{"formula": "SrCaAsI", "sg": "Pmm2", "case": "+1% biaxial strain in the (001) plane, other dimensions held", "xc": "HSE03", "calculated energy band gap [eV]": 1.11}
{"formula": "Pb2HfSnO6", "sg": "Pmm2", "xc": "HSE06", "calculated lowest direct band-gap energy E_dir [eV]": 3.782}
{"formula": "HfZr2NbO8", "sg": "R-3m", "case": "at 2.5 GPa", "xc": "PBEsol", "a-axis lattice constant [angstrom]": 3.544, "cell parameter along the c axis [angstrom]": 34.69, "calculated density [g cm⁻³]": 7.679, "mean nearest-neighbor separation [angstrom]": 2.156, "shortest Hf–neighbor distance in the first coordination shell [angstrom]": 2.167, "longest Hf–neighbour distance in the first coordination sphere [angstrom]": 2.169}
{"formula": "Fe2NiP2O8", "sg": "P2_1/c", "xc": "PBE+U", "calculated E_g sampled on the k-grid (possibly larger than the full-zone gap, set to 0 when less than 0.1 eV) [eV]": 3.71}
{"formula": "Ga2Al2BP5", "sg": "R3m", "case": "-4.5% uniaxial strain along [11-20]", "xc": "GFN1-xTB (tight binding)", "strain energy [meV/atom]": 13.06, "uniaxial stress (tension positive) [GPa]": -4.404}
{"formula": "Zn2MnAs2O9", "sg": "I4cm", "xc": "PBE+U", "total magnetic moment per atom [μB/atom]": 0.21}
{"formula": "Ti3MoSi3Ge", "sg": "Pm", "case": "+2% biaxial strain in the (001) plane, other dimensions held", "xc": "PBEsol", "DOS near E_F (about ±0.2 eV) [states/eV per atom]": 0.628, "strain energy [meV/atom]": 9.045, "average in-plane normal stress (+ tensile, − compressive) [GPa]": 5.344}
{"formula": "LiNi3Cu3Ga", "sg": "Amm2", "xc": "MACE-MPA-0 (machine-learned potential)", "wavenumber of the lowest-lying optical phonon at the Brillouin zone centre (negative if imaginary) [cm⁻¹]": 100.1}